Simulation summary

With RPBE ΔSCF on r²SCAN+rVV10 geometries, we obtain for a surface Mo atom (bonded to 10 Mo, and to S of the adsorbate; level with the adsorbate-free surface's top heavy atom; one of 3 alike) beside reacted COS (split into CO (on Mo) and S (on Mo)) on clean Mo(110) (coverage 0.89 per nm²) (remark: its lab check passed, but had no case like this; other products may be lower) a Mo 3d5/2 binding energy (referenced to the Fermi level, calibrated to one measured line) of 227.80 eV and a Mo 3d5/2 relative binding energy (substrate line set to zero) of -0.10 eV.